{"formula": "LiBiGe2O6", "sg": "C2/c", "xc": "r2SCAN + spin-orbit coupling", "valence spin splitting [meV]": 0.00, "valence spin splitting coefficient α [eV Å]": 0.00, "conduction spin splitting [meV]": 0.00, "conduction spin splitting coefficient α [eV Å]": 0.00}
{"formula": "CsAlF4·2H2O", "sg": "C2/c", "xc": "r2SCAN", "electron mass (at 17° from the normal to the ab plane) [m_e]": 0.48, "electron mass (at 17° from a) [m_e]": 0.51, "electron mass (along b) [m_e]": 0.55}
{"formula": "lead iron platinum oxide (PbFePtO6)", "sg": "P-3", "xc": "r2SCAN", "electron density of states mass [m_e]": 0.97, "effective density of conduction states at 300 K [per cm³]": 2.4e+19, "distance to the next conduction band of its spin [eV]": 0.62, "hole mass [m_e]": 5.3, "hole density of states mass [m_e]": 14, "effective density of valence states at 300 K [per cm³]": 1.3e+21}
{"formula": "Ta5Si3B", "sg": "P63/mcm", "xc": "r2SCAN", "reflectance (450 nm) [%]": 48, "reflectance (550 nm) [%]": 54, "reflectance (633 nm) [%]": 55, "reflectance (650 nm) [%]": 55}
{"formula": "Cm2Cl3", "sg": "C2/m", "xc": "HSE06", "theoretical least direct gap [eV]": 1.31, "theoretical band gap with spin-orbit coupling [eV]": 1.23}
{"formula": "Sr-Pd-Ga compound Sr2Pd5Ga3", "sg": "Ibam", "xc": "r2SCAN", "resistivity times mean free path along worst axis [×10⁻¹⁶ Ω m²]": 34.6}
{"formula": "potassium sodium vanadium oxide (KNaVO3)", "sg": "C2/c", "xc": "r2SCAN+U", "electron density of states mass [m_e]": 6.4, "effective density of conduction states at 300 K [per cm³]": 4.1e+20, "distance to the next conduction band of its spin [eV]": 0.15, "distance to the conduction bottom of the other spin [eV]": 0.67, "hole mass [m_e]": 6.6, "hole density of states mass [m_e]": 8.7}
{"formula": "calcium palladium germanide (CaPd2Ge2)", "sg": "I4/mmm", "xc": "r2SCAN", "nearest neighbours (Ge–Ge) [Å]": 2.50, "nearest neighbours (Pd–Ge) [Å]": 2.50, "nearest neighbours (Ca–Ge) [Å]": 3.29}
{"formula": "BiLa7Sb2N2", "sg": "I4/mmm", "xc": "r2SCAN+rVV10", "nearest neighbours (La–N) [Å]": 2.44, "nearest neighbours (La–Sb) [Å]": 3.35, "nearest neighbours (La–Bi) [Å]": 3.50}
{"formula": "rubidium sodium osmium chloride (RbNaOsCl6)", "sg": "C2", "xc": "r2SCAN+rVV10", "electron mass (at 3° from a) [m_e]": 14}
{"formula": "MnGeOSe", "sg": "P4/nmm", "xc": "r2SCAN+rVV10 shifted to the HSE06 gap", "refractive index at 589 nm (across c)": 3.34, "refractive index at 589 nm (along c)": 3.33}
{"formula": "Sr4PdAu2", "sg": "Cm", "xc": "r2SCAN", "nearest neighbours (Pd–Au) [Å]": 2.93, "nearest neighbours (Au–Au) [Å]": 3.03, "nearest neighbours (Sr–Pd) [Å]": 3.08, "nearest neighbours (Sr–Au) [Å]": 3.19}